Formula  Space group  Case  Method  Remark  Result
CaCu₂VF₈  I-4  -  PBE+U  -  net spin moment 0.1 μB/atom
BAlN₂  P-4m2  -1.5% biaxial strain in the (001) plane  DFT-PBEsol  doubtful  electron band mass 0.42 m0
NaNiSe₂  C2/c  -  LAK  doubtful: it includes the strain energy of another functional's geometry  enthalpy of formation -0.5 eV atom⁻¹
NaBiTe2  I41/amd  +2.25% shear strain between [110] and [001]  PBEsol+D3(BJ)  doubtful: the cells may differ in a second way, such as a distortion that only some of them made, so their differences needn't come from the stated change  calculated Eg 0.5 eV